At the DFT (PBEsol) level, Co$_{4}$Ni$_{3}$Pt$_{3}$Cu$_{2}$ in I4/mmm, #139 shows a net magnetic moment μ of 0.8 μB per atom.
According to vdW-DF, Ni3In in P63/mmc (+4.5% biaxial strain in the (11-20) plane) has a net magnetic moment μ of 0.0 μB per atom.
According to WC, YCo$_{2}$SiSb in I4mm, #107 has a net magnetic moment μ of 0.2 μB per atom.
According to HSE06 hybrid DFT, MnAu$_{2}$Ga in Fm$\bar{3}$m, #225 has a net magnetic moment μ of 1.1 μB per atom.
According to HSE06 hybrid DFT, PbRuTeO$_{6}$ in P312, #149 (pressurized to 10 GPa) has a net magnetic moment μ of 0.2 μB per atom.
According to r2SCAN+rVV10, MnSiO3 in R-3 (-0.8% biaxial strain in the (0001) plane) has a net magnetic moment μ of 0.0 μB per atom.
At the WC level, Mn$_{5}$Pb in Cmmm, #65 shows a net magnetic moment μ of 0.5 μB per atom.
At the DFT-LDA level, MgMnCo2 in P4/mmm (-1.5% biaxial strain in the (001) plane) shows a net magnetic moment μ of 0.8 μB per atom.
According to DFT (PBEsol), Ti$_{2}$CuIn in P4/mmm, #123 has a net magnetic moment μ of 0.1 μB per atom.
According to r2SCAN meta-GGA, Ni$_{6}$AlSi in P4/mmm, #123 has a net magnetic moment μ of 0.2 μB per atom.
At the r2SCAN meta-GGA level, PdFeOTe in P4/nmm, #129 (uniaxial strain ε = -1.5% along [110]) (remark: doubtful: it relaxed to a cell whose proportions differ from the given one's by over 8%) shows a net magnetic moment μ of 1.1 μB per atom.
At the r2SCAN meta-GGA level, CoNi2Ga in P4/mmm (-2% uniaxial strain along [001]) shows a net magnetic moment μ of 0.5 μB per atom.